Compound; Space group; System; Method; Ionisation energy [eV]
LuCu2O4; C2/c; (111) face, top layer O, then Cu, from the bulk band edges; hybrid DFT (HSE06); 6.93